Simulation summary

GeO2 glass, reaction Ge-O + HF → Ge-F + H-O of one molecule with one Ge-O bond, state: before adding the molecule, site: one bond picked for low E_TS, r = 1.76 Å, attacked Ge coordination: 4 O, leaving O coordination: 2 Ge at 110° to the bond; r2SCAN+rVV10 (remark: a learned potential made the glass); net Bader charge of the germanium atom under attack: 2.47 e; Bader charge on the leaving O atom: -1.21 e
GeS2 glass, reaction Ge-S + H2O → Ge-OH + H-S of one molecule with one Ge-S bond, at the TS for cleavage of one typical Ge–S bond (length 2.23 Å, Ge–S–Ge angle 109°, Ge center bound to 4 S, departing S to 2 Ge); r2SCAN+rVV10 (remark: a learned potential made the glass); net Bader charge of the germanium atom under attack: 1.57 e; Bader charge on the leaving S atom: -0.80 e; net atomic charge of the molecule's O from Bader analysis: -1.25 e; transferred-H Bader charge: 0.59 e